Computed values

Q: What does PBEsol ΔSCF on r2SCAN+rVV10 geometries give for a Ga atom (bonded to 3 C, and to O of the surface) of intact adsorbed GaEt3 on amorphous InGaZnO₄ with a surface OH density of 6.9 nm⁻² (surface concentration Γ = 0.86 nm⁻²) (remark: its lab check passed, but had no case like this; one small patch, and a learned potential made the glass; the surface is metastable, as it has a lower form)?
A: The Ga 2p3/2 binding energy shift relative to the substrate peak is -0.85 eV.